Compound	Symmetry	Theory	Calculated band gap [eV]
rhombohedral Y2STe2	R3m	TASK	2.28
orthorhombic Sn4Co	Ccce	DFT-HSE06	0.00